DFT (r2SCAN) gives interstitial H near the interface of HfO2/SiO2 on Si(001) (6.5 Å into the Si from interface 1, the upper (001) face of Si against SiO2, bonded to 2 Si at charge +1, bonded to 1 Si at charge -1) (remark: one site in one model; a metastable level in HSE06; the same calculation in HSE06 missed its lab check) a thermodynamic charge-state transition energy (0/-1) from the top of the silicon valence band of 0.53 eV.